DFT results

CuGaCr2Se6 in R3, No. 146
functional: DFT (PBE)
average DOS within approximately ±0.2 eV of the Fermi level: 0.345 states/eV per atom
degree of spin polarisation around EF: 53.12 %
maximum atom-resolved spin moment: 2.757 μB

B2 RhMg
functional: DFT (PBEsol)
remark: doubtful
average DOS within approximately ±0.2 eV of the Fermi level: 0.634 states/eV per atom

W2N in P-31m, No. 162
functional: DFT (PBEsol)
average DOS within approximately ±0.2 eV of the Fermi level: 0.534 states/eV per atom

MoVS4, nanosheet, uniaxial strain of +2% in the sheet plane, transverse to the shortest primitive vector
functional: DFT (PBEsol)
average DOS within approximately ±0.2 eV of the Fermi level: 0.520 states/eV per atom
strain energy: 3.727 meV atom⁻¹
uniaxial stress as force per unit width (positive for tension): 2.167 N/m

GePb3C6 in Cm, No. 8
functional: rSCAN
average DOS within approximately ±0.2 eV of the Fermi level: 0.265 states/eV per atom

HfZr3CN3 in R3m, No. 160, uniaxial [1-100] strain of +0.5%
functional: r2SCAN meta-GGA
average DOS within approximately ±0.2 eV of the Fermi level: 0.300 states/eV per atom
strain energy: 0.356 meV atom⁻¹
uniaxial tensile stress (negative in compression): 1.963 GPa

rock-salt TiC in Fm-3m
functional: optB88-vdW
average DOS within approximately ±0.2 eV of the Fermi level: 0.150 states/eV per atom

GaSi2 in P-3m1, No. 164
functional: DFT (PBEsol)
remark: doubtful
average DOS within approximately ±0.2 eV of the Fermi level: 0.378 states/eV per atom